DFT results

- monoclinic ordered Hf$_{0.75}$Ti$_{0.25}$Si (space group Pm): r²SCAN reflectivity for light of wavelength 450 nm 44 %, reflectivity for light of wavelength 550 nm 47 %, reflectivity for light of wavelength 633 nm 52 %, reflectivity for light of wavelength 650 nm 53 %
- Sc8GeAs3Se4 (space group R-3m): r²SCAN reflectivity for light of wavelength 450 nm 33 %, reflectivity for light of wavelength 550 nm 34 %, reflectivity for light of wavelength 633 nm 34 %, reflectivity for light of wavelength 650 nm 34 %
- trigonal HfTaC (space group P3m1): r²SCAN reflectivity for light of wavelength 450 nm 40 %, reflectivity for light of wavelength 550 nm 46 %, reflectivity for light of wavelength 633 nm 45 %, reflectivity for light of wavelength 650 nm 45 %
- tetragonal MgAu$_{12}$In$_{3}$ (space group P4/mmm): r²SCAN reflectivity for light of wavelength 450 nm 60 %, reflectivity for light of wavelength 550 nm 67 %, reflectivity for light of wavelength 633 nm 75 %, reflectivity for light of wavelength 650 nm 76 %
- Y6GaTe3S2 (space group C2/m): r2SCAN+rVV10 reflectivity for light of wavelength 450 nm 28 %, reflectivity for light of wavelength 550 nm 31 %, reflectivity for light of wavelength 633 nm 35 %, reflectivity for light of wavelength 650 nm 37 %
- tetragonal ScNi$_{2}$Al$_{2}$ (space group P4/nmm): r²SCAN reflectivity for light of wavelength 450 nm 49 %, reflectivity for light of wavelength 550 nm 48 %, reflectivity for light of wavelength 633 nm 50 %, reflectivity for light of wavelength 650 nm 52 %
- tetragonal Sc$_{2}$RuSi$_{2}$ (space group P4/mbm): r²SCAN reflectivity for light of wavelength 450 nm 50 %, reflectivity for light of wavelength 550 nm 45 %, reflectivity for light of wavelength 633 nm 48 %, reflectivity for light of wavelength 650 nm 48 %
- cubic Hf$_{2}$IrPd (space group Fm$\bar{3}$m): r²SCAN reflectivity for light of wavelength 450 nm 24 %, reflectivity for light of wavelength 550 nm 48 %, reflectivity for light of wavelength 633 nm 66 %, reflectivity for light of wavelength 650 nm 68 %
- Sr2Ag3Ga4Al (space group P-4m2): r²SCAN reflectivity for light of wavelength 450 nm 48 %, reflectivity for light of wavelength 550 nm 60 %, reflectivity for light of wavelength 633 nm 63 %, reflectivity for light of wavelength 650 nm 63 %
- hexagonal WCo$_{3}$ (space group P$\bar{6}$m2): r²SCAN reflectivity for light of wavelength 450 nm 62 %, reflectivity for light of wavelength 550 nm 68 %, reflectivity for light of wavelength 633 nm 70 %, reflectivity for light of wavelength 650 nm 70 %
- Ti2AuSn (space group I4/mmm): r²SCAN reflectivity for light of wavelength 450 nm 49 %, reflectivity for light of wavelength 550 nm 52 %, reflectivity for light of wavelength 633 nm 53 %, reflectivity for light of wavelength 650 nm 53 %
- rhombohedral YSc$_{2}$Rh$_{9}$ (space group R$\bar{3}$m): r²SCAN reflectivity for light of wavelength 450 nm 65 %, reflectivity for light of wavelength 550 nm 65 %, reflectivity for light of wavelength 633 nm 67 %, reflectivity for light of wavelength 650 nm 68 %